## CuGa$_{2}$AsSe$_{2}$ [I$\bar{4}$m2], Bi-on-Se substitution (Bi$_{\mathrm{Se}}$), 1/10 substitution
LC-ωPBE results
remark: doubtful: a hybrid seldom loses a moment, so this one has probably kept a false state from its start
calculated widest gap near the Fermi level: 1.450 eV
calculated gap between filled and empty levels: 0.000 eV
net spin moment of the cell: 0.000 μB
largest spin moment on one atom: 0.000 μB

## ordered HfS$_{1.5}$Se$_{0.5}$ [P3m1]
B3LYP results
calculated widest gap near the Fermi level: 1.810 eV
calculated gap between filled and empty levels: 1.810 eV